AlPt2Sc2 (Immm) by vdW-DF-cx -> E_f -1.11 eV per atom
WZr2Ge2 (P4/mbm) by PBEsol -> E_f -0.67 eV per atom
GaPd3AuNi (P-6m2) by AM05 (remark: doubtful: it includes the strain energy of another functional's geometry) -> E_f -0.17 eV per atom
AlGa3NSb3 (R3m) by HSE06 (remark: doubtful: it includes the strain energy of another functional's geometry) -> E_f 0.01 eV per atom
IrTa (Pmma) by PBEsol -> E_f -0.58 eV per atom
Al2Cd2O4Se (P-3m1) by HSE06+D3(BJ) (remark: doubtful: it includes the strain energy of another functional's geometry) -> E_f -1.90 eV per atom
PdPtRu6 (Fm-3m) by HSE06 (remark: doubtful: it includes the strain energy of another functional's geometry) -> E_f 0.18 eV per atom
SiSSe (I-4m2) by MACE-MPA-0+D3(BJ) (machine-learned potential) -> E_f -0.51 eV per atom
VTa2S6 (P-31m) by MS0 (remark: doubtful: it includes the strain energy of another functional's geometry) -> E_f -1.00 eV per atom
MoNb3N2 (P3m1) by r2SCAN -> E_f -0.72 eV per atom
Sr3Ag2Zn2P4 (P-3m1) by HSE06 (remark: doubtful: it includes the strain energy of another functional's geometry) -> E_f -0.78 eV per atom
AgRbSiBr6 (P312) by rMS-RPBEl -> E_f -0.76 eV per atom
AlAu8 (C2/m) by PET-OMat-S (machine-learned potential) (remark: doubtful: it relaxed to a cell whose proportions differ from the given one's by over 8%) -> E_f -0.12 eV per atom
VCsAs2Se7 (C2) by r2SCAN -> E_f -0.45 eV per atom
Sr3NbFe2Se9 (P-3m1) by r2SCAN (remark: doubtful) -> E_f -1.01 eV per atom
FeTa5 (Cmmm), spins ferromagnetic by PBEsol -> E_f -0.02 eV per atom